Computed values

Task: estimate the DFT-r2SCAN result for the 12 non-hydroxyl O atoms (those within 4 Å of the defect) at interstitial H (charge +1; as a hydroxyl; nearest metals Zn at 2.5 Å, Zn at 2.5 Å, In at 2.8 Å, In at 2.8 Å and Ga at 2.9 Å) in low-density amorphous InGaZnO₄ (5.24 g/cm³) (remark: not checked against measurements; a learned potential made the glass; includes a lasting rearrangement of the glass; without the cell's charged background, about 0.2 eV higher per unit of positive charge).
Answer: average initial-state O 1s core-level binding energy shift relative to the same atoms in the defect-free structure 0.04 eV